Simulation summary

Formula	Space group	Method	Polycrystalline transverse sound velocity [km/s]	Debye temperature (elastic) [K]
Mg5ZnS2Se3Te	Pm	MACE-MPA-0 (machine-learned potential)	2.328	261.1
SnSi3Ge4	P-43m, no. 215	PET-OMAD-S (machine-learned potential)	2.746	321.2
MgCa3Si2	Pn-3m, no. 224	MACE-MPA-0+D3(BJ) (machine-learned potential)	3.348	369.5
Ga4AsP3	P-43m, no. 215	GFN1-xTB (tight binding)	2.919	341.2
Co2NiRuSi8	P4/mmm	PET-OMat-S (machine-learned potential)	3.305	463.0
CdZn3Se4O12	P-1, no. 2	SevenNet-0 (machine-learned potential)	2.151	308.8
Zn6Se3Te2S	P1, no. 1	MACE-MPA-0 (machine-learned potential)	2.207	259.4
Zn2Cd4Te5S	P1, no. 1	PET-MAD-S 1.6+D3(BJ) (machine-learned potential)	1.722	184.4